DFT results

## Mo(N(CH3)2)4 adsorbed on Mo(110) precovered with 3.4 N(CH3)2 per nm², surface cell area 1.75 nm²
rev-vdW-DF2 results
adsorbate C–H bond length: 1.14 Å

## wurtzite Ga0.75Sc0.25N alloyed with Lu at 16.7% of the cation sites, zero stress, single Ga28Sc12Lu8N48 SQS, homogeneous polarization switching via the nonpolar h-BN-like phase
LDA results
remark: the same calculation in r2SCAN+rVV10 missed its lab check; real films switch at far lower fields
E_c,int from the path's maximum slope, forward direction: 13.5 MV/cm
intrinsic coercive field for backward switching, from the steepest slope of the energy path: 14.0 MV/cm

## the gas-phase ligand exchange HfF4 + Al(C2H5)3 → Hf(C2H5)F3 + Al(C2H5)2F
transition-state theory with Eckart tunneling on ωB97M-V//ωB97X-D3(BJ) results
remark: not checked against measurements; one step's saddle wasn't found in DFT; overstated, as the saddle lies below the reactants; the pair may be trapped as a complex
log10 P_rxn (per collision, T = 100 °C, high-pressure limit): -0.3
log10 P_rxn (per collision, T = 200 °C, high-pressure limit): -0.3
log10 P_rxn (per collision, T = 300 °C, high-pressure limit): -0.8
log10 P_rxn (per collision, T = 400 °C, high-pressure limit): -1.4

## the reaction SiClCH3* → SiCH3* + Cl* on Ni-terminated δ-Ni2Si(100) (axes b < a < c)
RPBE//rev-vdW-DF2 results
remark: not checked against measurements
reaction energy for separately adsorbed reactants and products: -0.20 eV

## clean tungsten (110) surface, bis(cyclopentadienyl)dihydridomolybdenum adsorbed, 1.13 nm² supercell
rev-vdW-DF2//r²SCAN+rVV10 results
remark: this method missed its lab check on desorption; the adsorbed molecule has a nearly broken bond
E_ads of the molecule (negative = bound): -4.85 eV

## Al(CH3)2Br(a) → Al(CH3)Br(a) + CH3(a), Al3Sc(111), Al/Sc termination
harmonic transition-state theory on optB88-vdW//rev-vdW-DF2 results
remark: the same calculation in rev-vdW-DF2 missed its lab check on barriers
log10 of the forward rate constant in s⁻¹ at 200 °C: 7.2
log10 of the forward rate constant in s⁻¹ at 300 °C: 8.1
log10 of the forward rate constant in s⁻¹ at 400 °C: 8.7
log10 of the site-normalized backward rate constant in s⁻¹ at unit coverages, 300 °C: 7.4
log10 of the probability of reaction per surface impingement from the gas at 300 °C: 0.0

## gaseous Ru(CO)3(NH3), name: amminetricarbonylruthenium
PBE0-D3(BJ)//ωB97X-D3(BJ) results
remark: not checked against measurements
vertical ionization energy: 7.49 eV
adiabatic ionization potential: 6.75 eV
vertical electron affinity (VEA): 0.45 eV
EA_ad: 0.67 eV
vertical electron detachment energy of the anion: 1.26 eV

## clean copper (111) surface, hexanethiol adsorbed, 0.88 nm² supercell
transition-state theory on rev-vdW-DF2//r²SCAN+rVV10 results
remark: this method missed its lab check on desorption; crowded by its periodic images
Arrhenius activation energy for molecular desorption (250 °C): 1.03 eV
log10 k_des (k_des in s⁻¹) for desorption of the intact molecule at 150 °C: 5.8
log10 k_des (k_des in s⁻¹) for desorption of the intact molecule at 250 °C: 8.2
log10 k_des (k_des in s⁻¹) for desorption of the intact molecule at 350 °C: 9.8
log10 k_des (k_des in s⁻¹) for desorption of the intact molecule at 450 °C: 10.9

## Mg3Pt (P63/mmc), r²SCAN geometry
LAK + Boltzmann transport with a constant mean free path results
remark: the same calculation in r2SCAN missed its lab check
apparent carrier concentration from the magnitude of the mean Hall coefficient at 295 K: 35.8 ×10²² cm⁻³
Hall-effect mobility at 295 K per nm of carrier mean free path: 0.158 cm²/Vs

## an isolated pair of neutral N and Lu atoms, lowest electronic state found
scalar-relativistic r²SCAN results
energy gap between the two lowest electronic configurations found at 0.5 Å: 0.07 eV
energy gap between the two lowest electronic configurations found at 0.7 Å: 0.41 eV
energy gap between the two lowest electronic configurations found at 0.8 Å: 0.16 eV
energy gap between the two lowest electronic configurations found at 0.9 Å: 0.56 eV
energy gap between the two lowest electronic configurations found at 1 Å: 0.16 eV
energy gap between the two lowest electronic configurations found at 1.1 Å: 0.04 eV

## atomic Cl adsorbed on bare Ag(111), coverage 0.87 per nm²
vdW-DF2 results
remark: the same calculation in r2SCAN+rVV10 missed its lab check
adsorbate binding energy E_b (more negative = stronger binding): -2.82 eV
adsorption energy using one-half the total energy of free Cl2 as the zero: -1.68 eV

## the aqueous conversion of [Co(C6H4O2)2]²⁻ (distorted tetrahedral, quartet, ligand bound by 4 phenolic O) to [Co(C6H4O2)2(H2O)]²⁻ (trigonal bipyramidal, quartet, ligand bound by 4 phenolic O), balanced by liquid water; ligand, in any protonation state: catecholate
ωB97M-V/SMD//B3LYP-D4 with no outer waters results
remark: not checked against measurements
standard-state Gibbs free energy change (25 °C): 19.2 kJ mol⁻¹

## an extra Ga atom in amorphous Ti42C17N41, relaxed from the largest voids, mean over sites
RPBE on r²SCAN geometries results
remark: the same calculation in r2SCAN missed its lab check; a learned potential made the glass; single hops understate the barrier to diffusion
min E_m (single hop): 0.55 eV
E_sol at the TS of the minimum-barrier hop (vs. bulk Ga): 1.51 eV

## initially bare RuAl(110), after adsorbing 16.0 N per nm², 1.00 nm² cell
r²SCAN+rVV10 results
remark: a rebuilt layer, which a real surface needn't reach; r2SCAN+rVV10's magnetism here may be an artefact
avg. Bader partial charge prior to modification, surface Ru binding 2 added N: -1.94 e
q_Ru from Bader analysis, averaged over surface Ru with 2 bonded added N, after modification: -0.54 e
pre-modification average Ru–Al back-bond distance (bonds that remain unbroken) at surface Ru sites that bind 2 added N: 2.574 Å
mean bond distance from surface Ru carrying 2 added N to its back-bonded Al neighbors, intact bonds, after modification: 2.646 Å

## TiSi2 (Fddd), Ni migration by the vacancy mechanism, on Si's site, paired with a vacancy of Si, axes a < b < c, rich limits set by the pure elements or spontaneous vacancies, ignoring other compounds
r2SCAN results
remark: this method missed its lab check; diffusion in real samples may be far faster
diffusion activation energy at the equilibrium vacancy concentration under Ti-rich conditions: 2.07 eV
diffusion activation energy at the equilibrium vacancy concentration under Si-rich conditions: 2.86 eV

## gaseous CClBr2I⁻, doublet, anion of: dibromochloroiodomethane
ωB97X-D3(BJ) results
Hirshfeld charge on C: -0.12 e
Hirshfeld charge on Cl: -0.10 e
partial charge per Br atom (Hirshfeld): -0.12 e
Hirshfeld charge on I: -0.53 e
Hirshfeld spin population on the C atom: 0.39
Hirshfeld spin population on the Cl atom: 0.06

## amorphous mixed oxide of indium, gallium and zinc in the atomic proportions 3:1:2, O atom (bonded to 2 In and 1 Ga; 3.03 Å from the defect) at an O vacancy (charge 0; the missing O was bonded to 4 In; nearest metals In at 1.7 Å, In at 2.1 Å, In at 2.2 Å, In at 2.4 Å and Ga at 3.4 Å)
r2SCAN results
remark: such values missed their lab check; a learned potential made the glass; includes a lasting rearrangement of the glass
¹⁷O quadrupolar coupling constant C_Q: 4.58 MHz
electric field gradient asymmetry parameter: 0.30

## elementary step *SiH2OC(CH3)(CHC(CH3)(O)) → *acac + *SiH2 over RuSi(110) (CsCl-type, Ru/Si-terminated), acac: acetylacetonate
r²SCAN+rVV10//rev-vdW-DF2 results
remark: not checked against measurements
reaction energy for separately adsorbed reactants and products: 0.74 eV

## Ge-doped polar orthorhombic Hf0.5Zr0.5O2 (Pca2₁) with Ge on 3.12% of cation sites, unstressed, disorder represented by a single Zr16Hf15GeO64 quasirandom cell
HSE06 results
remark: not checked against measurements
Hill bulk modulus, B_H: 201 GPa
Hill-averaged shear modulus: 105 GPa

## gas-phase dissociative ionization e⁻ + NHiPr → MeCH=NH⁺ + CH3 + 2 e⁻, parent molecule: isopropylaminyl radical
PBE0-D3(BJ)//ωB97X-D3(BJ) results
remark: not checked against measurements
E_th (thermochemical, 0 K): 10.07 eV

## ruthenium metal (Ru) (P63/mmc), Mn replacing Ru at the I_1 fault, (0001) plane,
r2SCAN results
remark: not checked against measurements
segregation energy at the site closest to the fault plane (negative = bound): -0.188 eV

## bulk TiO2 crystal (P42/mnm), etch reaction TiO2(s) + 4 CH3OH(g) → Ti(OCH3)4(g) + 2 H2O(g)
ωB97M-V//r²SCAN+rVV10 results
remark: only r2SCAN+rVV10 has a lab check's verdict
energy of the overall reaction per atom removed: 1.00 eV

## (0001)-oriented wurtzite GaN between short-circuited titanium-terminated TiN(111) electrodes, NaCl-type TiN strained onto a film of 8 cation planes, sharp-interface monodomain model, first plane at the tail of the polarization vector
r²SCAN+rVV10 results
remark: not checked against measurements; the electrode is strained by up to 6.6%
polar cation–anion offset (out of plane, cation plane no. 7): 0.67 Å
polar cation–anion offset (out of plane, cation plane no. 8): -1.00 Å

## indium gallium zinc oxide (InGaZnO4) (P2/m), N substituting for O adjacent to the O vacancy, Ga/Zn row ordering, q = -1, point group C1
PBEsol at r²SCAN's lattice results
average distance between the defect N atom and 2 neighboring Ga atoms: 1.883 Å

## hexagonal gallium(III) nitride, F substituting for N, charge state 0
r2SCAN results
remark: such values missed their lab check, which had only other elements
Ga 2p binding energy shift relative to defect-free bulk in the initial-state approximation (single atom 3.2 Å from the defect centre): 0.02 eV
Ga 2p binding energy shift relative to defect-free bulk in the initial-state approximation (single atom 3.3 Å from the defect centre): 0.09 eV

## SiH4/α-quartz SiO2(0001) (bare, Si–O–Si-terminated), not dissociated, surface concentration 0.70E14 cm-2
RPBE-D3//r²SCAN+rVV10 results
remark: not checked against measurements
adsorbate binding energy E_b (more negative = stronger binding): -0.19 eV

## the gas-phase addition MoO2Cl2 + H2O → MoO(OH)2Cl2
transition-state theory with Eckart tunneling on r²SCAN-D4//ωB97X-D3(BJ) results
remark: not checked against measurements; may be far slower at low pressure
decadic logarithm of the reaction rate constant in cm³ per molecule per second at 100 °C in the high-pressure limit: -21.3
decadic logarithm of the reaction rate constant in cm³ per molecule per second at 200 °C in the high-pressure limit: -19.8
decadic logarithm of the reaction rate constant in cm³ per molecule per second at 300 °C in the high-pressure limit: -18.8
decadic logarithm of the reaction rate constant in cm³ per molecule per second at 400 °C in the high-pressure limit: -18.0

## sapphire (aluminium oxide), O vacancy adjacent to a H interstitial defect, C1 geometry, q = -1
RPBE at r²SCAN's lattice results
smallest bond length r(H–Al) at the defect centre: 1.547 Å

## reaction RhF6(g) + 3 H2O(g) → Rh(s) + 3/2 O2(g) + 6 HF(g)
RPBE//rev-vdW-DF2 results
remark: this method missed its lab check, putting depositions too far uphill
ΔE_elec of reaction: -0.27 eV
ΔG at 200 °C with each gas at 1 bar: -2.78 eV
ΔG at 300 °C with each gas at 1 bar: -3.26 eV
ΔG at 400 °C with each gas at 1 bar: -3.74 eV

## amorphous In-Ga-Zn oxide (In:Ga:Zn = 2:1:1), In atom (with a share of the trapped electrons; neighbours O at 2.13, 2.22, 2.26 and 2.29 Å; nearest metal In at 2.87 Å; 1.71 Å from the defect) at an O vacancy (charge 0; the missing O was bonded to 3 In; nearest metals In at 1.7 Å, In at 1.9 Å, In at 2.3 Å, In at 3.1 Å and Ga at 3.3 Å)
r2SCAN results
remark: a learned potential made the glass
increase in s-electron count within the atomic sphere relative to the same atom without the defect: 0.14

## amorphous Si3N4 terminated with 4.3 F atoms and 4.3 NH groups per nm², etch step (*N)SiF3 + HF(g) + HF(g) → *NH + HF(g) + SiF4(g) (HF breaking the last Si-N back bond, with a second HF as the proton's relay; once the site has reacted with 2 HF), at the silicon atom originally bound to fluorine at 1.57, 1.57 and 1.58 Å and to nitrogen at 1.68 Å, with the 1.68 Å bond being cleaved, 1.16 nm² slab model
rev-vdW-DF2//r²SCAN+rVV10 results
remark: r2SCAN+rVV10 missed its lab check on barriers; a higher saddle may lie on the way; a lower adsorbed state, with the proton already passed, may exist; its edge-sharing tetrahedra may be unusually reactive; one patch of a glass that a learned potential made; one site of one small amorphous model; the reference surface relaxed to a lower form; the surface is metastable, as it has a lower form
activation barrier relative to the adsorbed reactants: 0.98 eV

## 4H-SiC (P63mc), interstitial B, 4H polytype, charge +1, no free-carrier scattering, 1e20 defects/cm³, averaged over directions
HSE06 (partly with r²SCAN force constants) + T-matrix and Boltzmann transport results
remark: the same calculation in r2SCAN missed its lab check on dopants that give free carriers; the defect's scattering is probably a little low; from a small supercell, whose images affect the defect strongly
LTC at 300 K with the defect modelled as massless and altering only the interatomic force constants: 291 W m-1 K-1